chalcopyrite LiGaTe2, gap: G0W0, wavelength: 248, period: 100, width: 30, height: 150 by r²SCAN with the gap of G0W0 from r²SCAN, with independent particles => film RI at 248 nm 2.89, extinction coefficient κ of the film at a wavelength of 248 nm 1.46
SnTaS2 (P6_3/mmc, #194), gap: HSE06, wavelength: 248, period: 100, width: 30, height: 150 by PBEsol, with independent particles => film RI at 248 nm 2.81, extinction coefficient κ of the film at a wavelength of 248 nm 2.26
VCr (Pm-3m, #221), gap: HSE06, wavelength: 248, period: 100, width: 30, height: 150 by r²SCAN, with independent particles => film RI at 248 nm 1.21, extinction coefficient κ of the film at a wavelength of 248 nm 3.93
PrMgGa (P-62m), gap: HSE06, wavelength: 248, period: 100, width: 30, height: 150 by PBEsol, with independent particles => film RI at 248 nm 1.35, extinction coefficient κ of the film at a wavelength of 248 nm 2.44
Mn12Ge5 (I4/m, #87), gap: HSE06, wavelength: 248, period: 100, width: 30, height: 150 by r²SCAN, with independent particles => film RI at 248 nm 2.15, extinction coefficient κ of the film at a wavelength of 248 nm 2.16